Calculated properties

[HSE] La2TiNbGe2 (P-4m2, #115): volume = 23.8 Å³ per atom
[GGA-PBEsol] FrCu3S2 (P-3m1, #164): lowest optical phonon at the zone centre (negative if imaginary) = 50.90 cm⁻¹, mean electronic relative permittivity = 5.354, long-wavelength refractive index (mean over directions) = 2.314
[GGA-PBEsol] RhAu3 (Pm-3m, #221): bulk modulus = 199 GPa
[PET-OMat-S (machine-learned potential)] Pd2InCu3 (P4/mmm, #123): elastic constant C11 = 114.1 GPa, elastic constant C12 = 130.7 GPa, elastic constant C13 = 107.5 GPa, elastic constant C33 = 188.4 GPa, elastic constant C44 = 54.73 GPa
[PET-OMAD-S (machine-learned potential)] YAgSeS (Cm, #8): volume = 23.6 Å³ per atom
[PET-OMat-S (machine-learned potential)] BaSn2Te3 (C2/c, #15) (remark: without LO-TO splitting): highest zone-center phonon frequency = 140 cm⁻¹
[r²SCAN] In4Ga3Sb2As5 (R3m, #160): density = 5.491 g/cm³, mean distance to the nearest neighbour = 2.552 Å, lattice constant a = 4.284 Å, lattice constant c = 73.44 Å, mean distance from the Sb site to its 4 nearest neighbours = 2.685 Å
[GGA-PBEsol] MgRuNiAl (F-43m): lowest optical phonon at the zone centre (negative if imaginary) = 196.3 cm⁻¹, electron-phonon coupling constant λ = 0.122, electrons' mean free path at 300 K = 22.67 nm
[HSE] MgZrIrCo (F-43m, #216), -1.5% biaxial strain in the (110) plane: calculated band gap = 0.00 eV
[GGA-PBEsol] MgCdZn2Se3S (Cm, #8): hole mass (harmonic mean over directions) = 0.322 m_e, shear modulus (Hill average) = 21.24 GPa, Young's modulus (Hill average) = 56.90 GPa, highest zone-centre vibration of the computed cell = 337.7 cm⁻¹, energy of mixing from MgCdZn2Se4 and MgCdZn2S4 in the I-42m structure = 3.527 meV/atom, Poisson's ratio (Hill average) = 0.340
[GGA-PBEsol] ZrTaAg (P4/nmm): volume = 18.6 Å³ per atom
[r²SCAN] In4GaAsSb4 (Imm2, #44), +1.2% biaxial strain in the (001) plane: longest distance from Sb to its first shell of neighbours = 2.829 Å, strain normal to the (001) plane = -1.252 %
[PET-OMat-S (machine-learned potential)] Y2Ru3Ni (R-3m, #166): volume = 17.2 Å³ per atom
[MACE-MPA-0 (machine-learned potential)] Cu2ZnGeSeSTe2 (Cm): lowest optical phonon at the zone centre (negative if imaginary) = 56.66 cm⁻¹
[BEEF-vdW] TiAl3-type VPt3, +2% biaxial strain in the (100) plane: density of states within about 0.2 eV of the Fermi level = 0.913 states/eV per atom, mean Fermi velocity = 3.215 10⁵ m/s, spin polarisation near the Fermi level = 36.24 %, largest spin moment on one atom = 0.862 μB, energy relative to the unstrained cell = 9.315 meV/atom, mean in-plane stress, positive in tension = 4.900 GPa [measured: unstrained VPt3 (phase not stated): ordered moment 1 μB (for V, 1.7 K, atomically ordered)]
[HSE] calcium indium oxide (CaIn2O4) (Fd-3m, #227), -2.4% biaxial strain in the (001) plane (remark: without LO-TO splitting): highest zone-center phonon frequency = 615 cm⁻¹
[GGA-PBEsol] TiIrRhCu (F-43m, #216): density of states within about 0.2 eV of the Fermi level = 1.141 states/eV per atom, mean Fermi velocity = 2.465 10⁵ m/s, shear modulus (Hill average) = 63.83 GPa, Young's modulus (Hill average) = 175.9 GPa, elastic constant C11 = 268.0 GPa, elastic constant C12 = 225.1 GPa
[r²SCAN] TiRhAg (C2/c, #15): volume = 15.5 Å³ per atom
[GGA-PBEsol] Sr4GeS5 (I4), at 2 GPa: calculated band gap = 2.03 eV
[HSE12] CaAuInGa (C2/m, #12): calculated band gap = 0.00 eV
[r2SCAN+rVV10] MgNbVO2F8 (Cm), +3.6% uniaxial strain along [100], other dimensions held: energy relative to the unstrained cell = 3.146 meV/atom, uniaxial stress, positive in tension = 1.878 GPa
[MACE-MPA-0 (machine-learned potential)] Li2NaInCl6 (R3, #146): bulk modulus = 22 GPa
[r²SCAN] InAlSb2 (P-4m2), at 2 GPa: change in volume = -3.633 %
[GGA-PBEsol] ZnSc4As4S (R3m, #160): hole mass (harmonic mean over directions) = 2.032 m_e